Calculated properties

a Si dangling bond (backed by two Si and one Ge) with added H near the interface of nitrided SiO2 on Si0.75Ge0.25(110) strained to Si, 0.7 Å into the Si0.75Ge0.25 from interface 1
functional: r2SCAN meta-GGA
remark: one site in one model; a lower structure may be missing; the same calculation in HSE06 missed its lab check
energy released on binding a free H atom, with the defect in charge state 0 both before and after: 3.44 eV
H BE w.r.t. isolated atom (Fermi level at Si0.75Ge0.25 VB maximum, positive = bound): 3.44 eV
binding energy relative to an isolated H atom with the Fermi level at midgap of Si0.75Ge0.25 (positive = bound): 3.44 eV
binding energy with respect to free atomic hydrogen for a Fermi level at the Si0.75Ge0.25 conduction-band edge (positive means favourable): 3.33 eV

RuCp2 adsorbed on hydroxylated α-Al2O3(0001), with 5.1 terminal OH and 5.1 bridging OH per nm², non-dissociative adsorption, θ = 0.73 nm⁻²
functional: r2SCAN+rVV10
remark: not checked against measurements; a bond of the surface opens
E_slab+ads − E_slab − E_ads,free: -0.99 eV

rhenium (P6_3/mmc, hexagonal), vacancy-mediated migration of Pt, substitutional on the Re site, paired with V_Re
functional: RPBE on r2SCAN geometries
remark: not checked against measurements
migration barrier in all three dimensions: 2.07 eV
highest saddle-point energy for solute jumps, relative to the most stable solute–vacancy pair: 2.07 eV
solute–vacancy binding enthalpy at 0 K (positive when the pair is bound): 0.12 eV

gaseous GeMe2Cl2, name: dichlorodimethylgermane
functional: binary-encounter-Bethe (BEB) theory on G0W0 levels//ωB97X-D3(BJ)
remark: not checked against measurements
electron-impact ionisation rate coefficient for Maxwellian electrons at kT = 2 eV: 2.9e-16 m³/s
electron-impact ionisation rate coefficient for Maxwellian electrons at kT = 3 eV: 2.8e-15 m³/s
electron-impact ionisation rate coefficient for Maxwellian electrons at kT = 5 eV: 2.1e-14 m³/s
electron-impact ionisation rate coefficient for Maxwellian electrons at kT = 10 eV: 1.1e-13 m³/s

molybdenum (Im-3m, cubic), Cu_Mo + H_i defect complex, supercell of 108 sites, pair distance 2.79 Å, 2 shared host neighbours, H with 4 neighbouring Mo
functional: PBEsol on rescaled r2SCAN geometries
remark: not checked against measurements
binding energy (positive for attraction): 0.141 eV

initially bare monoclinic WO3(001), after replacing 3.7 O per nm² by 2 Br each, 1.08 nm² cell
functional: r2SCAN+rVV10
vacuum-referenced VBM of the slab's upper half: -7.26 eV
LUMO level of the upper half of the slab relative to vacuum: -6.21 eV

tetragonal SrTiO3 (I4/mcm), Ru on Ti's site, net spin 3 μB at charge +1 and 2 μB at charge 0
functional: DD-r2SCAN
remark: depends on the cell's size; may include a distortion of the host itself; such values missed their lab check
FWHM at 0 K of the luminescence from hole capture by a centre of charge 0: 0.54 eV

ditantalum nitride (P-31m, trigonal), P bound to the Ta vacancy, P coordinated by 5 Ta and 1 N, host N displaced from the lattice sites
functional: r2SCAN+rVV10 on rescaled r2SCAN geometries
remark: not checked against measurements; the lowest interstitial has a host atom off its site, which may take a high barrier to reach; in the undisturbed crystal it would dissolve less, bind to vacancies more strongly and perhaps move faster
interstitial P–vacancy binding energy without zero-point correction (positive = attractive): 2.47 eV
P–vacancy binding energy (relative to interstitial P, positive for attraction, with r2SCAN ZPE correction): 2.49 eV